DFT results

v2-sregTM predicts that Ga substituting for Si in Al3Co3Si (R-3m, No. 166) (1 of 4 replaced) (remark: doubtful) has a net spin moment of the cell of 4.683 μB. SOGGA predicts that Co substituting for Pt (site 3 of 4) in In2Pt9W (P4/mmm, No. 123) (1 of 18 replaced) (remark: doubtful) has a net spin moment of the cell of 1.319 μB. DFT-PBEsol predicts that Bi substituting for Mg in orthorhombic magnesium germanium nitride (Pna21, No. 33) (1 of 8 replaced) has a net spin moment of the cell of 1 μB and a largest spin moment on one atom of 0.169 μB. DFT-PBEsol predicts that As substituting for Se in SnSSe (I212121, No. 24) (dopant: As, 25%) (remark: doubtful: it relaxed to a cell whose proportions differ from the given one's by over 8%) has a net spin moment of the cell of 1 μB and a largest spin moment on one atom of 0.444 μB.